Calculated properties

SbAsSe3 (space group Pnma, orthorhombic), V(Sb) | r2SCAN+rVV10 with HSE06 band edges (remark: further charges may be stable) | transition level above valence band (+1/-3) 0.34 eV | transition level below conduction band (+1/-3) 0.60 eV
Sc2SeS2 (space group Immm, orthorhombic), H(i) | r2SCAN with HSE06 band edges | transition level above valence band (+1/-1) 1.80 eV | transition level below conduction band (+1/-1) 0.32 eV
SrSc2F8 (strontium scandium fluoride) (space group C2/m, monoclinic), S(F), 4g site at (0, 0.26, 0) | r2SCAN with HSE06 band edges (remark: further charges may be stable) | transition level above valence band (+3/+1) 3.06 eV | transition level below conduction band (+3/+1) 5.04 eV | transition level above valence band (+1/0) 3.60 eV | transition level below conduction band (+1/0) 4.51 eV | transition level above valence band (0/-1) 4.41 eV | transition level below conduction band (0/-1) 3.70 eV
BaZnAsF (space group P4/nmm, tetragonal), Al(Zn) | r2SCAN with HSE06 band edges | transition level above valence band (+1/0) 0.99 eV | transition level below conduction band (+1/0) 0.01 eV